Calculated properties

crystal	symmetry	theory	remark	result
Tl₂Ga₂S₃Te	P3m1, no. 156	HSE06+D3(BJ)	-	V/N 25.5 A^3/atom
Sr2As2O2Se3	C2/m	DFT-r2SCAN	doubtful	mean clamped-ion dielectric constant 10.83; polarization-averaged long-wavelength refractive index 3.290
HgAs₂	P3̄m1, no. 164	DFT-PBEsol	-	bulk modulus B 40 GPa
YNiCdSi₂	I4̄m2, no. 119	DFT-HSE06	-	V/N 17.2 A^3/atom